Task: estimate the EV93 result for Ba<sub>3</sub>SrGe<sub>2</sub>O<sub>6</sub> (P-3m1) (remark: doubtful).
Answer: average electron effective mass 0.83 m_e

Q: What does EAM (force field) give for Fe<sub>3</sub>Pd<sub>3</sub>Pt<sub>2</sub> (Pmmm)?
A: The shear modulus (VRH average) is 61.98 GPa, the isotropic Young's modulus in the Voigt–Reuss–Hill (VRH) scheme is 169.3 GPa, the Poisson's ratio (Voigt–Reuss–Hill average) is 0.366, the polycrystalline longitudinal elastic wave velocity v<sub>l</sub> is 4.646 km/s, the transverse elastic wave velocity in the polycrystal is 2.135 km/s and the θ<sub>D</sub> from the mean sound velocity is 301.6 K.

Q: What does HSE06 hybrid DFT give for CdAl<sub>4</sub>As<sub>2</sub>P<sub>2</sub>S (Pm) (-0.75% biaxial strain in the (001) plane)?
A: The a is 6.813 Å, the lattice constant b is 3.934 Å, the lattice parameter c is 16.57 Å, the density ρ is 3.505 g/cm^3, the average distance from each atom to its closest neighbor is 2.381 Å and the minimum first-shell distance around As is 2.430 Å.

Task: estimate the PET-OMat-S (machine-learned potential) result for RbVBr3 (P63/mmc).
Answer: heat of formation -1.35 eV/atom